Computed values

Task: estimate the DFT-r2SCAN result for monoclinic BaSe2O5 (P21/c).
Answer: mean phonon frequency (Ba) 90 cm-1, mean phonon frequency (Se) 244 cm-1 and mean phonon frequency (O) 399 cm-1

Q: What does DFT-r2SCAN give for BaMg3TiN4 (Cm)?
A: The mean phonon frequency (Ba) is 101 cm-1, the mean phonon frequency (Mg) is 324 cm-1, the mean phonon frequency (Ti) is 340 cm-1 and the mean phonon frequency (N) is 468 cm-1.

Q: What does r2SCAN+U give for orthorhombic CrCl2 (Pnnm)?
A: The mean phonon frequency (Cr) is 176 cm-1 and the mean phonon frequency (Cl) is 176 cm-1.

Q: What does DFT-r2SCAN give for monoclinic Mg4ZnO5 (C2/m)?
A: The mean phonon frequency (Mg) is 347 cm-1, the mean phonon frequency (Zn) is 182 cm-1 and the mean phonon frequency (O) is 435 cm-1.